First-principles data

[transition-state theory on HSE06-D3(BJ)//r²SCAN+rVV10] amorphous HfO2 surface with an OH density of 6.7 nm⁻², reaction O-H* + ZrCl4 → O-ZrCl3* + HCl at a full inhibitor layer of butanethiol (bound by BuSH + OH* → C4H9S* + H2O; 3.3 per nm²), 1.19 nm² surface unit cell, gas-phase pressure of 10 Pa (remark: not checked against measurements; from a constrained structure, not a true saddle; one patch of a glass that a learned potential made; with estimated vibrations): Arrhenius Ea of the reaction from the adsorbed state at 250 °C = 0.82 eV, log10[k(250 °C)/s⁻¹] for the adsorbed precursor state reacting = 5.1, log10 of the reaction probability at 250 °C = 0.0